First-principles data

Calculations on CaH2PbO2Br2 (Cm, No. 8) with DFT-PBEsol yield a mean electron mass of 0.51 m_e. With DFT-PBEsol, we obtain for a neutral Cr vacancy in CrTiHfN3 (P3m1) (24-atom cell) (remark: not the ground state) a density of states within about 0.4 eV of the Fermi level of 0.304 states/eV per atom, a spin polarisation near the Fermi level of -24.43 %, a net spin moment of the cell of 4.383 μB and a largest spin moment on one atom of 1.598 μB. With PET-MAD-S 1.6 (machine-learned potential), we obtain for a (110)-oriented surface of GaAu2Zr (Fm-3m, No. 225) (7.0-Å-thick slab) a surface energy of 1.21 J/m2. Calculations on a (100)-oriented surface of GaCo2Y2 (Cmmm, No. 65) (5.6-Å-thick slab) with DFT-HSE06 yield a net moment of 0.45 μB/atom. Calculations on rock-salt YS with PET-OMat-S (machine-learned potential) yield an energy of formation of -2.02 eV/atom. Calculations on a (110)-oriented surface of PtMgAs (F-43m, No. 216) (10.7-Å-thick slab) with DFT-r2SCAN yield a mean distance to the nearest neighbour of 2.546 Å, a distance between the film's outermost nuclei of 8.590 Å and a shortest distance between two atoms of 2.463 Å. Calculations on Al4AuSc5 (P4/mmm, No. 123) with DFT-HSE06 yield a calculated band gap of 0.00 eV. With DFT-PBEsol, we obtain for Co3PdZr2Si4 (C222) an energy of formation of -0.86 eV/atom. Calculations on La-site Y in Ga4Rh3IrLa2 (C222, No. 21) (site fraction 1/6) with DFT-PBEsol yield a density of states within about 0.4 eV of the Fermi level of 0.499 states/eV per atom. Calculations on the neutral Si vacancy (site 1 of 2) in TiSi3O8 (C2, No. 5) (supercell size: 24 atoms, reference: pure elements) with SevenNet-0 (machine-learned potential) yield a defect formation energy of 14.80 eV. Calculations on C-site Se (4-fold site) in Al8C3N4 (R-3m, No. 166) (site fraction 1/12) with EV93 yield a density of states within about 0.4 eV of the Fermi level of 0.051 states/eV per atom. Calculations on Zn3MgSe2S2 (Cmm2, No. 35) with PBEsol+D3 yield a volume of 21.5 Å³/atom. Calculations on the (010) surface of SrZrPdTe3 (P21/m) (6.2 Å film) with BEEF-vdW yield a work function of 4.48 eV. Calculations on a (100)-oriented surface of AgF2 (I4/mcm, No. 140) (8.3-Å-thick slab) with HISS+SOC (remark: doubtful: it includes the strain energy of another functional's geometry) yield a surface energy of 0.22 J/m2. Calculations on the neutral Nb vacancy in CuPd6Nb (P4/mmm, No. 123) (32-atom simulation cell) with DFT (LDA) yield a density of states within about 0.4 eV of the Fermi level of 0.962 states/eV per atom. With DFT-HSE06, we obtain for Cr substituting for Sn (site 2 of 2) in Hf3Sn2S5Se5 (P3m1) (1 in 6) (remark: doubtful: the moment doesn't fit the electron count, so bands are partly filled on this k-mesh) a calculated widest gap near the Fermi level of 0.752 eV, a calculated gap between filled and empty levels of 0.000 eV, a net spin moment of the cell of 3 μB and a largest spin moment on one atom of 2.977 μB. Calculations on Sn2AuCu2Ag (Cmcm, No. 63) with PET-OMat-S (machine-learned potential) yield a volume of 18.7 Å³/atom. With DFT-HSE06, we obtain for Bi substituting for Sb in Ba2Mg4Sn3Sb (P-4m2) (1 in 4) (remark: doubtful) a density of states within about 0.4 eV of the Fermi level of 0.193 states/eV per atom. Calculations on Ga4NiCa (Pmma, No. 51) with PET-OMat-S (machine-learned potential) (remark: without LO-TO splitting) yield a top optical phonon of 297 cm-1. With DFT (LDA), we obtain for a (100)-oriented surface of AgAu2Mn (I-4m2, No. 119) (6.0-Å-thick slab) a surface energy of 1.80 J/m2. Calculations on Y2LaB6 (R-3m, No. 166) with DFT-r2SCAN yield a bulk modulus of 129 GPa. Calculations on a (010)-oriented surface of ZnCdMgTe3 (Cm, No. 8) (8.9-Å-thick slab) with DFT-PBEsol yield a surface energy of 0.30 J/m2. Calculations on Al3GaAs3Sb (P3m1, No. 156) with MS-PBEl (remark: doubtful: it includes the strain energy of another functional's geometry) yield an energy of formation of -0.37 eV/atom. With DFT-r2SCAN, we obtain for TiNi5 (F-43m) a volume of 11.4 Å³/atom. Calculations on a (110)-oriented surface of L21 AlPd2Sc (4.5-Å-thick slab) with DFT-HSE06 (remark: doubtful: it includes the strain energy of another functional's geometry) yield a surface energy of 1.27 J/m2. With DFT-r2SCAN, we obtain for zircon-type CrYO4 a density of states within about 0.4 eV of the Fermi level of 0.369 states/eV per atom, a spin polarisation near the Fermi level of 99.96 % and a largest spin moment on one atom of 1.023 μB. Calculations on Y2RhAl8 (P4/mmm) with DFT-r2SCAN yield an energy of formation of -0.59 eV/atom. With DFT-r2SCAN, we obtain for a neutral Sn-on-Si antisite (site 1 of 3) in Sn3Si3CGe5 (Cm, No. 8) (36-atom simulation cell) a density of states within about 0.4 eV of the Fermi level of 0.039 states/eV per atom. With rVV10, we obtain for the neutral Te vacancy (site 3 of 4) in VMo3Te8 (Pmm2, No. 25) (24-atom simulation cell) a density of states within about 0.4 eV of the Fermi level of 0.419 states/eV per atom, a spin polarisation near the Fermi level of 0.59 %, a net spin moment of the cell of 0.837 μB and a largest spin moment on one atom of 1.058 μB. With HISS, we obtain for Au substituting for Cu (site 3 of 3) in AgCu3Zn4 (P4/mmm) (1 in 12) a density of states within about 0.4 eV of the Fermi level of 0.198 states/eV per atom. Calculations on the neutral F vacancy (6-fold site) in HgCs2F5 (P4/mmm, No. 123) (32-atom simulation cell) with DFT-PBEsol yield a density of states within about 0.4 eV of the Fermi level of 0.403 states/eV per atom. Calculations on Co4WV3Ge4 (Pm, No. 6) with MACE-MPA-0 (machine-learned potential) yield a transverse speed of sound in a polycrystal of 2.414 km/s and an elastic Debye temperature of 345.1 K.